Simulation summary

With DFT-r2SCAN, we obtain for rhombohedral La8Pt3Au3 (R32, rhombohedral) a net moment of 0.0 μB/atom.
Calculations on triclinic ordered In0.5Ga1.5Se3 (P1, triclinic) with evGW0 from r2SCAN yield a least direct gap by evGW0 of 2.39 eV.
With r2SCAN+rVV10, we obtain for orthorhombic ScBr2F (Immm, orthorhombic) a highest vibration at Γ, without the longitudinal shift of 454 cm⁻¹, a strongest Raman line between 120 and 400 cm⁻¹ of 172 cm⁻¹, a scattering efficiency of the strongest Raman line between 120 and 400 cm⁻¹ of 353.5 10⁻⁹ per cm and steradian, a scattering efficiency of all the Raman lines between 120 and 400 cm⁻¹, longitudinal ones aside of 365.9 10⁻⁹ per cm and steradian and a share of the strongest Raman line between 120 and 400 cm⁻¹ in the spectrum's area of 60 %.
Calculations on Ag2HgZn (P4/mmm) with DFT-r2SCAN yield a net moment of 0.0 μB/atom.
Calculations on orthorhombic CaPdCd2 (Cmcm, orthorhombic) with DFT-r2SCAN yield a volume of 22 Å³/atom.
With DFT-r2SCAN, we obtain for hexagonal LiMgSb (P63mc, hexagonal) a highest vibration at Γ, without the longitudinal shift of 292 cm⁻¹, a frequency of the strongest infrared line of 225 cm⁻¹, a share of the strongest infrared line in the strength of all of 43 %, a strength of the strongest infrared line of 484 km/mol per formula unit and a strength per volume of all the infrared lines of 15.37 km/mol per Å³.
Calculations on tetragonal RbInSe2 (P41212, tetragonal) with r2SCAN+rVV10 yield a calculated band gap of 1.9 eV.
With r2SCAN+rVV10, we obtain for β-B2O3 (Cmc21) a static permittivity of 6. Experiment gives B2O3 (amorphous) a static permittivity of 3.2 (trace sodium oxide impurity).
With r2SCAN+rVV10, we obtain for tetragonal KSn2Cl5 (I4/mcm, tetragonal) an energy of formation of -1.5 eV/atom.
With linear response in PBEsol, we obtain for cubic MgTa3C4 (Pm-3m, cubic) an electron-phonon coupling λ of 0.60.
Calculations on tetragonal zircon BiVO4 (I41/amd) (temperature: 300) with Boltzmann equation in PET-MAD, on a structure that the potential relaxed and DFT didn't yield a share of the lattice thermal conductivity that is tunnelling between modes at 300 K by the Boltzmann equation in a learned potential of 21 %, a share of the heat-carrying phonons' scattering that is by four-phonon collisions at 300 K by the Boltzmann equation in a learned potential of 17 % and a free path beyond which half of the heat is carried at 300 K by the Boltzmann equation in a learned potential of 4.8 nm.
With r2SCAN+rVV10, we obtain for β-Hg(IO3)2 a density of 6.40 g/cm³ and a cohesive energy of 2.67 eV/atom.
With DFT-HSE06, we obtain for monoclinic ordered GeBr0.5Cl1.5 (P21/m, monoclinic) a calculated least direct gap of 3.52 eV.
Calculations on trigonal Mg3W4Se8Br6 (P312, trigonal) with r2SCAN+rVV10 yield a net moment of 0.0 μB/atom.
Calculations on ScBeAs (P63/mmc) with DFT-r2SCAN yield an energy of formation of -0.8 eV/atom.
Calculations on rhombohedral MgInPO4 (R-3, rhombohedral) with the Bethe-Salpeter equation (on r2SCAN's bands) yield a binding energy of the lowest singlet exciton by the Bethe-Salpeter equation of 0.758 eV, a separation of the lowest singlet from the first that isn't dark of 187 meV and a height of the lowest singlet exciton above the lowest triplet of 600.3 meV.